formula  symmetry  functional  remark  formation energy [eV/atom]  experiment
Mo2S8TaTi  P-6m2  rVV10  -  -1.1  -
ordered Sb2Se0.5Te2.5  P2/m  r2SCAN+D4  -  -0.2  -
Li3O4Os  C2/m  SevenNet-l3i5 (machine-learned potential)  not the ground state  -1.6  -
KNaZnO2  C2/c  HSE06  -  -1.4  -
Ag2GaS3  Cc  PET-OMat-S (machine-learned potential)  -  -0.3  -
ordered AlP0.25As0.75  P3m1  LDA  doubtful: it includes the strain energy of another functional's geometry  -0.5  -
LaH2Cl  R-3m  PET-OMat-S+D3(BJ) (machine-learned potential)  -  -1.4  -
ordered GaTe0.375Se0.625  P3m1  r2SCAN+D3(BJ)  -  -0.6  -
K2Sb2STeSe2  P1  r²SCAN  -  -0.8  -
Hf2ZrPt3Al3  Amm2  PBEsol+SOC  -  -1.0  -
ordered Cd0.375Hg0.625O  P1  SevenNet-l3i5+D3(BJ) (machine-learned potential)  -  -0.6  -
MnO4S  Cmcm  r²SCAN  -  -1.8  formation enthalpy -254.6 kcal/mol (298 K, evaluated from literature data)